Computed values

Formula, Case, Method, Ca partial atomic charge (IAO) [e], IAO charge on the H3SiO4 ligand [e], Mean q_IAO per H₂O ligand [e], IAO charge on the most positive H [e]
[Ca(H3SiO4)(H2O)6]⁺ cation in water, "pentagonal bipyramidal, singlet, ligand bound by 1 O, protonated at O ×3; ligand, in any protonation state: silicate", ωB97M-V/SMD//B3LYP-D4 with no outer waters, 1.77, -0.78, 0.00, 0.430